{"formula": "Zn2SeTe", "sg": "Pmmn", "xc": "r2SCAN meta-GGA", "density ρ [g/cm^3]": 6.619, "nearest-neighbor distance averaged over all atoms [Å]": 2.671, "unit-cell edge length a [Å]": 3.853, "length of lattice vector b [Å]": 5.565, "lattice parameter c [Å]": 7.895, "average Zn-site bond length (6 nearest neighbors) [Å]": 2.769}
{"formula": "IrGe₂", "sg": "Pnnm, No. 58", "xc": "r2SCAN meta-GGA", "density ρ [g/cm^3]": 10.90, "nearest-neighbor distance averaged over all atoms [Å]": 2.493, "unit-cell edge length a [Å]": 5.867, "length of lattice vector b [Å]": 6.042, "lattice parameter c [Å]": 2.901, "average Ir-site bond length (6 nearest neighbors) [Å]": 2.500}
{"formula": "AgSn", "sg": "Amm2, No. 38", "xc": "r2SCAN meta-GGA", "density ρ [g/cm^3]": 8.126, "nearest-neighbor distance averaged over all atoms [Å]": 2.798, "unit-cell edge length a [Å]": 3.352, "length of lattice vector b [Å]": 12.42, "lattice parameter c [Å]": 6.675, "average Sn-site bond length (7 nearest neighbors) [Å]": 3.046}
{"formula": "MnPt2Ga", "sg": "Fm-3m", "xc": "r2SCAN meta-GGA", "density ρ [g/cm^3]": 14.45, "nearest-neighbor distance averaged over all atoms [Å]": 2.679, "unit-cell edge length a [Å]": 6.186, "average Pt-site bond length (8 nearest neighbors) [Å]": 2.679, "measured": "a = 6.16 Å (L21, 298 K)"}